Simulation summary

Crystal & Symmetry & System & Functional & Remark & Result \\
\hline
Ge2H4O2SSe & Pc & at 2 GPa & optB88-vdW & - & mh* (harmonic average over directions) 1.067 m0 \\
VS2H & R3m & +1% uniaxial strain along [1-100] & r2SCAN meta-GGA & - & mh* (harmonic average over directions) 1.540 m0 \\
Pb₃ZnSTe₃ & R3m, rhombohedral & - & DFT-LDA & - & mh* (harmonic average over directions) 0.368 m0; C11 46.96 GPa; C12 22.94 GPa; C13 22.57 GPa; C33 71.45 GPa \\
KIn2GaI4 & P2/m & - & GGA-PBEsol & doubtful & mh* (harmonic average over directions) 0.234 m0 \\
MgSb2O6 & P-31m & - & GGA-PBEsol & doubtful & mh* (harmonic average over directions) 3.045 m0 \\
CIP & Pmmn, orthorhombic & - & r2SCAN+D3(BJ) & - & mh* (harmonic average over directions) 1.416 m0 \\
ordered Sc₀.₂₅Ga₀.₂₅Al₀.₅N & C2/m, monoclinic & - & GGA-PBEsol & - & mh* (harmonic average over directions) 0.513 m0 \\
ordered AgAlS₀.₅Te₁.₅ & P1, triclinic & P1 order with 42% unlike pairs & r2SCAN meta-GGA & - & mh* (harmonic average over directions) 0.398 m0; energy difference ΔE with respect to the C2 ordered configuration 8.044 meV/atom \\
Rb2CaSn2Se4 & C2/m & - & HSE06 hybrid DFT & doubtful & mh* (harmonic average over directions) 0.546 m0 \\
GaVO₄ (gallium vanadate) & Cmcm, orthorhombic & on the lattice of AlVO4 & r2SCAN meta-GGA & - & mh* (harmonic average over directions) 1.414 m0 \\
Ge₈H₁₉AlCl₂N₂ & P2₁, monoclinic & - & DFT-LDA & - & mh* (harmonic average over directions) 1.549 m0 \\
Sr2HfPbO6 & R3 & - & HLE17 & doubtful & mh* (harmonic average over directions) 2.407 m0 \\
CTe₂ (carbon ditelluride) & Pbcn, orthorhombic & - & SCAN+rVV10 & - & mh* (harmonic average over directions) 0.470 m0 \\
ordered Cs₀.₅K₀.₅ZnAs & P3̄m1, trigonal & - & GGA-PBEsol & - & mh* (harmonic average over directions) 0.080 m0; modulus of rigidity (Hill average) 23.40 GPa; Young's modulus (Voigt–Reuss–Hill average) 57.06 GPa; C11 96.41 GPa; C12 28.73 GPa \\
C₃₂H₂₂CuN₈O₄S₄ & P1, triclinic & at 4 GPa & AK13 & doubtful & mh* (harmonic average over directions) 2.639 m0 \\
PbTiO₃ (lead titanate) & Amm2, orthorhombic & - & WC & - & mh* (harmonic average over directions) 0.463 m0 \\
cubic sodium niobate & - & at 8 GPa & r2SCAN meta-GGA & doubtful & mh* (harmonic average over directions) 1.547 m0 \\
ordered In₀.₂₅Ga₀.₂₅Al₀.₅P₀.₅Sb₀.₂₅As₀.₂₅ & Cm, monoclinic & -3% biaxial strain in the (010) plane & GGA-PBEsol & doubtful: the gap is so narrow that the bands may be inverted & mh* (harmonic average over directions) 0.258 m0 \\
SrLa₂HfO₆ & R3̄, rhombohedral & - & LAK & - & mh* (harmonic average over directions) 1.722 m0 \\
MgAg₂MoSe₄ & I4̄, tetragonal & - & r2SCAN+D3(BJ) & not the ground state; doubtful & mh* (harmonic average over directions) 1.253 m0 \\
SrBiFeSnO₆ & R3, rhombohedral & - & r2SCAN meta-GGA & not the ground state; doubtful & mh* (harmonic average over directions) 1.267 m0 \\
CrO (chromium(II) oxide) & P4₂/mmc, tetragonal & -0.8% biaxial strain in the (001) plane & GGA-PBEsol & doubtful & mh* (harmonic average over directions) 6.290 m0 \\
Th3P4-type hafnium(IV) nitride & - & +2.4% uniaxial strain along [111], other dimensions held & MGGAC & - & mh* (harmonic average over directions) 0.561 m0 \\
Hf₃PtS₇Se & P3m1, trigonal & - & DFT-LDA & doubtful: the gap is so narrow that the bands may be inverted & mh* (harmonic average over directions) 0.351 m0 \\
ordered PbSn₃Se₃.₅S₀.₅ & Cm, monoclinic & - & GGA-PBEsol & doubtful: the gap is so narrow that the bands may be inverted & mh* (harmonic average over directions) 0.088 m0 \\
NaCaPbNbO₆ & F4̄3m, cubic & on the lattice of NaSrPbNbO6 & rev-vdW-DF2 & doubtful & mh* (harmonic average over directions) 1.479 m0 \\
C6H4F8N2O6 & P-1 & - & vdW-DF & doubtful & mh* (harmonic average over directions) 7.135 m0 \\
ScInAlN3 & P3m1 & +2.4% uniaxial strain along [0001] & GGA-PBEsol & - & mh* (harmonic average over directions) 0.498 m0; E_strained − E_unstrained 3.374 meV/atom; σ_uniaxial (tensile > 0) 3.661 GPa \\
CuGa2PS2 & I-4m2 & +4.5% uniaxial strain along [001], other dimensions held & TM & - & mh* (harmonic average over directions) 0.342 m0; E_strained − E_unstrained 12.43 meV/atom; σ_uniaxial (tensile > 0) 4.842 GPa \\
Na2TlSbO4 & I-42m & - & MS1 & - & mh* (harmonic average over directions) 1.470 m0 \\
C10H10Br2N2 & P-1 & at 2 GPa & DFT-LDA & - & mh* (harmonic average over directions) 2.433 m0 \\
Cs₃ClBr₂ & P3̄m1, trigonal & - & r2SCAN-L & doubtful & mh* (harmonic average over directions) 2.329 m0 \\